At the r2SCAN+rVV10 level, the etch step (*Si)3Si• + HCl(g) → (*Si)3SiCl + H(g) (the dangling bond taking Cl from HCl) on Si(111) with every top Si atom bearing a single F (1.15 nm² slab cell) shows a Si-Cl separation at the saddle point (bond formed in the reaction) of 2.20 Å, a Cl-H separation at the saddle point (bond broken in the reaction) of 1.71 Å and a lower bound on the imaginary frequency of the transition state of 669 cm⁻¹.